Compound, Space group, System, Method, Remark, Lowest stable charge [e]
2H-MoSe2, P63/mmc, Hf on Mo's site, hybrid DFT (HSE06), -, -2
monoclinic arsenic selenide (As2Se3), C2/m, Cr interstitial (Cr_i), hybrid DFT (HSE06), a lower state may be missing; this method missed its lab check, 0.00
BN, F-43m, interstitial Zn, r2SCAN with HSE06 band edges, a lower state may be missing; the guest may have taken a host atom's site; a further charge may be stable, -2
C, Fd-3m, interstitial B, DD-RSH-CAM, a lower state may be missing; the guest may have taken a host atom's site; this method missed its lab check, -2
bromellite (beryllium oxide), -, Co substituting for Be (Co_Be), r2SCAN with HSE06 band edges, this method missed its lab check, -3
3C-SiC, F-43m, interstitial Mo, DD-RSH-CAM, a lower state may be missing; a further charge may be stable; this method missed its lab check, 0.00
tetragonal zinc orthostannate (Zn2SnO4), P4122, Mg interstitial (Mg_i), hybrid DFT (HSE06), a further charge may be stable; a lower state may be missing; this method missed its lab check, 0.00
ferroelectric orthorhombic zirconium dioxide, -, "N substituting for O (N_O), at the 4a Wyckoff position with 3 Zr + 1 O neighbours, average distance 2.23 Å", DD-RSH-CAM, a further charge may be stable; this method missed its lab check, -1